Calculated properties

With r2SCAN, we obtain for Hf<sub>2</sub>CuN (hafnium copper nitride) (Cmcm, No. 63) an elastic constant (C44) of 95.7 GPa, an elastic constant (C55) of 108 GPa and an elastic constant (C66) of 35.2 GPa.

With r²SCAN+U, we obtain for SrGd<sub>2</sub>Co<sub>2</sub>O<sub>7</sub> (strontium gadolinium cobalt oxide) (P2<sub>1</sub>, No. 4) an electron mass (along a) of 7.7 m_e and an electron mass (along b) of 8.9 m_e.

With r2SCAN, we obtain for the Ce-Zn-Ga compound CeZnGa (P6<sub>3</sub>/mmc, No. 194) a nearest neighbours (Zn–Ga) of 2.58 Å and a nearest neighbours (Ce–Zn) of 3.22 Å.

With r2SCAN, we obtain for BNi₂Zn (C2/m) an elastic constant (C46) of -3.9 GPa.